| Compound | Case | Method | Remark | Result |
|---|---|---|---|---|
| amorphous InGaZnO4 generated with a cooling rate of 3 K/ps | O atom (bonded to 1 In, 1 Ga and 1 Zn at 1.80 to 2.06 Å), defect-free quenched configuration #2 | r2SCAN with semicore states | such values missed their lab check; a learned potential made the glass | quadrupole coupling C_Q of ¹⁷O 4.04 MHz |
| bare W(110) | ordered monolayer of the sulfonic acid C6H6O3S (R-SO3H → RSO3* + ½ H2, R = phenyl), 3.54 molecules per nm², 1 per cell | rev-vdW-DF2 | - | mean number of bonds to the surface 3 per molecule; mean bond length from the molecule's O to the surface's W 2.25 Å |
| hydroxylated α-cristobalite SiO2(101) with 4.9 single silanols per nm² | reaction Sn-O-H* + HfCl4 → Sn-O-HfCl3* + HCl (next cycle's ligand exchange; following O-H* + SnCl4 → O-SnCl3* + HCl and then O-SnCl3* + H2O → O-SnCl2(OH)* + HCl and then O-SnCl2(OH)* + H2O → O-SnCl(OH)2* + HCl and then O-SnCl(OH)2* + H2O → O-Sn(OH)3* + HCl; the grafted Sn is bonded to one O and one OH of the surface), 1.63 nm² surface cell | HSE06-D3(BJ)//r2SCAN+rVV10 | r2SCAN+rVV10 missed its lab check on barriers; a lower path may exist | activation barrier (from the adsorbed state) 1.10 eV; transition-state energy (relative to the separated reactants) -0.77 eV; reverse barrier (from the adsorbed products) 0.01 eV; overall barrier (largest rise from any state to a later one, desorption included) 1.48 eV |
| O vacancy with added F near the amorphous SiO2/amorphous InGaZnO4 interface (model 2) | within non-crystalline InGaZnO4, 2.3 Å from interface no. 1 | HSE06 | one site in one model; the defect moves or rebonds away from this site; an unsure charge correction; a lower structure may be missing; not checked against measurements | passivation reaction energy (negative if exothermic) exchanging atoms with F2 molecules (Fermi level at mid-gap of amorphous InGaZnO4) -1.66 eV; passivation reaction energy (negative if exothermic) from HF, releasing 1/2 H2 (Fermi level at mid-gap of amorphous InGaZnO4) 1.25 eV |